[r2SCAN+SOC] MnVS4 in C2/m: manganese orbital moment m_orb for the [0.10 0 1] spin direction = 0.002 μB, m_orb(Mn) for M ∥ b = 0.002 μB
[r2SCAN+SOC] Co₂TiSn in P6₃/mmc: orbital contribution to the Ti magnetic moment with spins oriented along the c axis = -0.016 μB
[r2SCAN+SOC] VAsO₄ in P2₁/c: vanadium orbital moment m_orb for the [0.70 0 1] spin direction = -0.039 μB
[r2SCAN+SOC] FeRh₄Zn₂Si in P4/mmm: orbital contribution to the Fe magnetic moment with spins oriented along the c axis = 0.060 μB, orbital contribution to the Rh magnetic moment with spins oriented along the c axis = 0.012 μB, Fe orbital moment for magnetization along the a axis = 0.056 μB, Rh orbital moment for magnetization along the a axis = 0.013 μB
[r2SCAN+SOC] Mg₄CrRh₅ in P4/mmm: Cr orbital moment for magnetization along the a axis = 0.007 μB, m_orb(Cr) for M ∥ b = 0.007 μB
[r2SCAN+SOC] Zr₆FeAl₂ in P6̄2m: m_orb(Fe) for M ∥ [120] = 0.031 μB, orbital contribution to the Fe magnetic moment with spins oriented along the c axis = 0.034 μB
[r2SCAN+SOC] CaCo2In3 in Cmcm: orbital contribution to the Ca magnetic moment with spins oriented along the c axis = -0.002 μB, Ca orbital moment for magnetization along the a axis = -0.001 μB
[r2SCAN+SOC] Cd3MnSe4 in P-43m: orbital contribution to the Mn magnetic moment with spins oriented along the c axis = 0.011 μB, Mn orbital moment for magnetization along the a axis = 0.011 μB
[r2SCAN+SOC] NiRhIr₂ in Pmm2: orbital contribution to the Ni magnetic moment with spins oriented along the c axis = 0.028 μB, m_orb(Ni) for M ∥ b = 0.025 μB
[r2SCAN+SOC] Be₄MnSe₅ in I4̄: manganese orbital moment m_orb for the [1 −0.97 −0.65] spin direction = 0.012 μB, manganese orbital moment m_orb for the [1 0.93 0.38] spin direction = 0.012 μB
[r2SCAN+SOC] Tl₂CuCrS₄ in Fddd: m_orb(Cr) for M ∥ b = -0.005 μB
[r2SCAN+SOC] Sc₂CrMn₃ in P6₃/mmc: Sc orbital moment for magnetization along the a axis = -0.002 μB, Cr orbital moment for magnetization along the a axis = -0.016 μB, Mn orbital moment for magnetization along the a axis = 0.007 μB, m_orb(Sc) for M ∥ [120] = -0.002 μB, m_orb(Cr) for M ∥ [120] = -0.015 μB, m_orb(Mn) for M ∥ [120] = 0.010 μB
[r2SCAN+SOC] Zr₂VMn₃ in P6₃/mmc: orbital contribution to the Zr magnetic moment with spins oriented along the c axis = -0.020 μB, orbital contribution to the V magnetic moment with spins oriented along the c axis = -0.039 μB, orbital contribution to the Mn magnetic moment with spins oriented along the c axis = 0.004 μB, Zr orbital moment for magnetization along the a axis = -0.022 μB, Mn orbital moment for magnetization along the a axis = 0.005 μB
[r2SCAN+SOC] VTeS2 in P2/m: m_orb(Te) for M ∥ b = 0.009 μB, tellurium orbital moment m_orb for the [1 0 −0.21] spin direction = 0.006 μB
[r2SCAN+SOC] MoCrB₃ in Cmcm: Cr orbital moment for magnetization along the a axis = 0.003 μB, chromium orbital moment m_orb for the [0 0.10 1] spin direction = 0.002 μB
[r2SCAN+SOC] Fe₂Al in Cmcm: Al orbital moment for magnetization along the a axis = -0.002 μB, m_orb(Al) for M ∥ b = -0.002 μB